First-principles data

At the DFT-HSE06 level, the (101) facet of Pt$_4$NiAg (P4/mmm, No. 123) (10.7 Å film) shows a density of states N(E) averaged over approximately E$_F$ ± 0.2 eV of 0.371 states/eV per atom, a spin polarization ratio near the Fermi energy of -10.85 % and a maximum local spin moment of 1.478 Bohr magnetons.

According to DFT-HSE06, Sc2HfB6 (P6/mmm) has a density of states N(E) averaged over approximately E$_F$ ± 0.2 eV of 0.200 states/eV per atom.

At the HISS level, a (001) slab of ordered Ta$_{0.8}$Nb$_{0.2}$C (about 9 Å thick, with Ti for the outermost Ta) shows a density of states N(E) averaged over approximately E$_F$ ± 0.2 eV of 0.173 states/eV per atom.

At the DFT-PBEsol level, the (101) facet of ZrTa$_2$Fe$_3$ (P4/mmm, No. 123) (11.6 Å film) shows a density of states N(E) averaged over approximately E$_F$ ± 0.2 eV of 0.831 states/eV per atom, a spin polarization ratio near the Fermi energy of 35.04 % and a maximum local spin moment of 0.784 Bohr magnetons.

According to DFT-r2SCAN, the (110) facet of Zr$_3$Fe (P4/mmm, No. 123) (9.0 Å film) has a density of states N(E) averaged over approximately E$_F$ ± 0.2 eV of 1.020 states/eV per atom and a spin polarization ratio near the Fermi energy of -9.88 %.

According to DFT-PBEsol, the (10$\bar{1}$0) facet of BaLaTe$_2$ (R$\bar{3}$m, No. 166) (6.7 Å film) has a density of states N(E) averaged over approximately E$_F$ ± 0.2 eV of 0.861 states/eV per atom.

At the DFT-r2SCAN level, a (100) film of LaPtRhGe2 (about 8 Å thick (on the ordered crystal's own axes)) shows a density of states N(E) averaged over approximately E$_F$ ± 0.2 eV of 0.616 states/eV per atom.

According to DFT-PBEsol, MoCo2 (Cmcm) has a density of states N(E) averaged over approximately E$_F$ ± 0.2 eV of 1.124 states/eV per atom, a shear modulus (VRH average) of 133.1 GPa, an E$_{VRH}$ of 345.6 GPa, a ν$_H$ of 0.299, a polycrystalline P-wave velocity of 6.749 km/s and a S-wave velocity of the polycrystalline material of 3.617 km/s.

At the TM level, the (110) surface of Pd2CuAl3 (P4/mmm) (8.6 Å film) shows a density of states N(E) averaged over approximately E$_F$ ± 0.2 eV of 0.324 states/eV per atom.

According to v2-sregTM, the (100) facet of ZrRuPdGa (I$\bar{4}$m2, No. 119) (4.2 Å film) has a density of states N(E) averaged over approximately E$_F$ ± 0.2 eV of 0.646 states/eV per atom.

According to vdW-DF3-opt2, the (001) surface of Mg6Pt5Ag (P2/m) (20.5 Å film) has a density of states N(E) averaged over approximately E$_F$ ± 0.2 eV of 0.282 states/eV per atom.

At the DFT-r2SCAN level, CrCo$_2$ (Cmcm, No. 63) shows a density of states N(E) averaged over approximately E$_F$ ± 0.2 eV of 1.062 states/eV per atom, a shear modulus (VRH average) of 150.3 GPa, an E$_{VRH}$ of 384.8 GPa, a ν$_H$ of 0.280, a polycrystalline P-wave velocity of 7.339 km/s and a S-wave velocity of the polycrystalline material of 4.057 km/s.

According to vdW-DF-cx, a (110) slab of Y$_2$NiZn (about 10 Å thick) has a density of states N(E) averaged over approximately E$_F$ ± 0.2 eV of 0.755 states/eV per atom.

According to DFT-PBEsol, a (010) slab of ytterbium fluoride (YbF$_3$) (about 10 Å thick, with H for the outermost F) (remark: 4f levels left out) has a density of states N(E) averaged over approximately E$_F$ ± 0.2 eV of 4.926 states/eV per atom.

At the OFR2 level, the (100) facet of SrPd$_2$ZnAl (I$\bar{4}$m2, No. 119) (8.3 Å film) shows a density of states N(E) averaged over approximately E$_F$ ± 0.2 eV of 0.495 states/eV per atom.

According to MS1, CaNiAgGe (P4/nmm) has a density of states N(E) averaged over approximately E$_F$ ± 0.2 eV of 0.616 states/eV per atom.

At the TM level, a (100) film of Mg3Si2 (about 8 Å thick) shows a density of states N(E) averaged over approximately E$_F$ ± 0.2 eV of 0.276 states/eV per atom.

According to DFT-PBEsol, a (100) slab of Ti$_2$RuSi$_2$ (about 9 Å thick (on the ordered crystal's own axes), with V for the outermost Ti) has a density of states N(E) averaged over approximately E$_F$ ± 0.2 eV of 0.811 states/eV per atom.

According to DFT (LDA), the (110) facet of TiFeCuAl (F$\bar{4}$3m, No. 216) (4.1 Å film) has a density of states N(E) averaged over approximately E$_F$ ± 0.2 eV of 1.101 states/eV per atom.

According to DFT-PBEsol, the (11-20) surface of Mg7Pd2Ag (P3m1) (9.2 Å film) (remark: doubtful) has a density of states N(E) averaged over approximately E$_F$ ± 0.2 eV of 0.450 states/eV per atom.

According to optB88-vdW, the (100) facet of HfTaC$_2$ (P4/nmm, No. 129) (9.6 Å film) has a density of states N(E) averaged over approximately E$_F$ ± 0.2 eV of 0.367 states/eV per atom.

At the DFT (LDA) level, the (010) facet of Sc$_2$MnFeCGe$_2$ (Cm, No. 8) (3.7 Å film) shows a density of states N(E) averaged over approximately E$_F$ ± 0.2 eV of 0.814 states/eV per atom, a spin polarization ratio near the Fermi energy of -10.55 % and a maximum local spin moment of 1.663 Bohr magnetons.

According to r2SCAN+SOC, the (001) facet of CaZnSn (Pnma, No. 62) (7.9 Å film) has a density of states N(E) averaged over approximately E$_F$ ± 0.2 eV of 0.177 states/eV per atom.

At the v2-sregTM level, the (101) surface of MoCo3Al2 (P4/mmm) (7.9 Å film) shows a density of states N(E) averaged over approximately E$_F$ ± 0.2 eV of 0.732 states/eV per atom.